First-principles data

When amorphous La2Hf2O7 (over 5 cells of 110 atoms) is calculated with r2SCAN+rVV10 (remark: a learned potential made the glass), the density is 7.75 g/cm³.
When B on C's site next to S on C's site in C in Fd-3m (charge 0, spin 1/2, about Cs symmetry) is calculated with DD-PBE0 on HSE06 geometries, the total spin population on the B atoms is 0.01 electrons, the total spin population on the C atoms is 0.66 electrons and the total spin population on the S atoms is 0.34 electrons.